DFT results

| formula | space group | case | theory | E_form [eV] |
|---|---|---|---|---|
| In3GaSeS3 | Pm | neutral In vacancy (next to 1 In, 2 S and 1 Se), 32-atom cell, from the pure elements | HSE06 | 3.64 |